DFT results

[HSE06-D3(BJ)] low-cristobalite SiO2(101) (single-silanol coverage: 4.9 nm⁻²), band of the Si-O stretch of OH bonded to Hf and Si (mixed with the bend of OH bonded to Si; motion of the slab's own bonds; 2 modes per cell) at the reacting site after the step O-HfCl3* + H2 → O-HfHCl2* + HCl (earlier: HfCl4 binds at O-H and loses Cl as HCl), supercell cross-section 1.6 nm² (remark: not checked against measurements; the product may have lower forms; less sure, as it couples to atoms that were held): infrared intensity (per cell, field normal to the surface) = 16 km/mol
[r²SCAN+rVV10] (111)-oriented silicon with hydrogen surface termination outside the reaction site, band of the bend of SiH bonded to three Si (4 modes per cell) at the reacting site after the step SiHCl3(g) → SiHCl2* + Cl* (at two neighbouring top atoms (bare Si and bare Si)), supercell cross-section 1.2 nm² (remark: not checked against measurements; the product may have lower forms): infrared intensity (per cell, field normal to the surface) = 0.0 km/mol